First-principles data

DFT-r2SCAN gives ordered Cs0.5Rb0.5N3 [I422] an average Bader volume of Cs of 35.4 Å³, an average Bader volume of Rb of 28.4 Å³ and an average Bader volume of N of 16.5 Å³.
r2SCAN+rVV10 gives Eu3O(OH)4 [P-3m1] a NN O–H separation of 0.96 Å and a NN Eu–O separation of 2.47 Å.
r2SCAN+U+rVV10 shifted to the HSE06 gap gives Tl2NiBr5 [I4mm] an index of refraction at 589 nm for light polarized perpendicular to the c-axis of 1.64 and a refractive index n in the crystallographic c direction at λ = 589 nm of 2.02.
DFT-r2SCAN gives Y2Mn3Ge5 [Ibam] a theoretical E_gap of 0.00 eV.